Simulation summary

r²SCAN run on cubic diamond (C), Ni in an interstitial position (Ni_i) finished: net atomic charge of Ni from Bader analysis, defect charge state +1 = 0.68 e, net atomic charge of Ni from Bader analysis, defect charge state 0 = 0.61 e
r²SCAN+rVV10 run on NiCl2(10-14), top Ni atom (originally bonded to 5 Cl) carrying 2 CO, 1.44 nm² cell finished: q_Bader(Ni) = 1.11 e, overall QTAIM (Bader) charge of the ligands = 0.02 e, outward atomic displacement of Ni = 0.29 Å, shortest nickel–surface bond length = 2.38 Å, residual coordination number of the Ni atom to the surface = 4
r²SCAN+rVV10 run on clean NiO(100), top Ni atom (originally bonded to 5 O) carrying 1 acac (the surface has 1 H on its O atoms), 1.38 nm² surface cell finished: q_Bader(Ni) = 1.29 e, overall QTAIM (Bader) charge of the ligands = -0.76 e, outward atomic displacement of Ni = 0.11 Å, shortest nickel–surface bond length = 2.04 Å, residual coordination number of the Ni atom to the surface = 4
r²SCAN+rVV10 run on wurtzite CdS (P6_3mc), Ni in an interstitial position (Ni_i) finished: net atomic charge of Ni from Bader analysis, defect charge state +2 = 0.75 e, net atomic charge of Ni from Bader analysis, defect charge state +1 = 0.45 e, net atomic charge of Ni from Bader analysis, defect charge state 0 = 0.12 e
r²SCAN run on ordered In0.125Al0.875N (Cm), Ni in an interstitial position (Ni_i), chemically ordered alloy finished: net atomic charge of Ni from Bader analysis, defect charge state +2 = 0.80 e, net atomic charge of Ni from Bader analysis, defect charge state +1 = 0.28 e, net atomic charge of Ni from Bader analysis, defect charge state 0 = -0.40 e